Calculations on the (11-20) surface of B4P2AsSb (space group R3m) (6.7 Å film) with HISS yield an EA of 4.48 eV.
Calculations on monoclinic Y₂ScGaN₄(010) (space group C2/m, No. 12) (4.9 Å film) with HSE (remark: doubtful: the run may have ended in a false, metastable or unconverged electronic or spin state) yield a theoretical bandgap of 0.00 eV.
Calculations on V2SnO6 (space group P-31m) with r²SCAN yield an a-axis lattice constant of 4.886 Å, a c-axis length of 4.519 Å, a density of 5.627 g/cm^3, an average nearest-neighbour interatomic distance of 1.935 Å and a shortest interatomic distance of 1.917 Å.
Calculations on a neutral W-on-Mo antisite (W_Mo) in tetragonal Nb₂WMo (space group P4/mmm, No. 123) (32-atom cell) with HSE yield a N(E) within ~0.4 eV of EF of 0.596 states/eV per atom.
Calculations on In incorporated on the Mg sublattice (In_Mg) in bridgmanite (MgSiO₃) (1 in 8) with LDA yield a net magnetic moment of the simulation cell (spin only) of 0.905 Bohr magnetons and a largest single-site spin moment (m_max) of 0.407 Bohr magnetons.
With mTASK, we obtain for monoclinic Ta₂SnO₆ (space group C2/m, No. 12) a theoretical bandgap of 3.10 eV.
With v2-sregTM, we obtain for orthorhombic InAlBSb₃(010) (space group Imm2, No. 44) (4.2 Å film) a theoretical bandgap of 0.61 eV.
With GGA-PBEsol, we obtain for a neutral Sr self-interstitial (Srᵢ) in trigonal SrAg₂Te₂ (space group P3̄m1, No. 164) (45-atom cell) a greatest distance moved by any host atom of 2.098 Å.
With r²SCAN, we obtain for Co incorporated on the Ni sublattice (Co_Ni) in hexagonal LaIr₃Ni₂ (space group P6/mmm, No. 191) (1 in 12) an a-axis lattice constant of 5.286 Å, a c-axis length of 4.025 Å, a ⟨dNN⟩ (dopant site, 6-fold coordination) of 2.521 Å and a relative change in mean atomic volume of 0.190 %.
Calculations on the neutral Li interstitial (Liᵢ) in triclinic In₂Ga₅Sb₇ (space group P1, No. 1) (28-atom cell) with HSE yield a theoretical widest band gap in the vicinity of the Fermi level of 0.471 eV and a theoretical electronic gap between occupied and empty levels of 0.000 eV.
With HSE, we obtain for cubic ZrTiMoPd(110) (space group F4̄3m, No. 216) (9.1 Å film) a N(E) within ~0.2 eV of EF of 0.555 states/eV per atom.
With GGA-PBEsol, we obtain for Bi substituting for Sb in Mg2RhNiSb2 (space group C2/c) (1 in 8) a substitution energy E_sub of 0.60 eV.